Simulation summary

| crystal | system | theory | remark | site-to-site jump distance across the barrier [Å] | maximum net host-atom displacement Δr_max for the jump [Å] | ΔE‡ for that one hop from the shallower to the deeper site (coarser settings) [eV] | barrier height of that single hop above the lower of its two minima, at coarser numerical settings [eV] |
|---|---|---|---|---|---|---|---|
| glassy phosphosilicate network of composition Si32P4O74 with 0.125 P atoms per Si | one Xe atom, single-cell bottleneck in a ring containing 11 silicon, 1 phosphorus and 12 oxygen atoms, center-to-nearest-atom distance 2.09 Å in the pristine glass, closest approach 2.76 Å between Xe and O | r²SCAN+rVV10 | the glass is a bond-switching model | 8.7 | 0.3 | 2.18 | 2.41 |
| amorphous SiO2 of ordinary density, built by bond switching | one N2 molecule, at one cell's bottleneck, in a ring of 7 Si and 7 O atoms, centred 2.32 Å from the nearest atom of the undisturbed glass, closest contact N to O 2.53 Å | r²SCAN+rVV10 | the glass is a bond-switching model | 6.9 | 0.1 | 1.10 | 1.28 |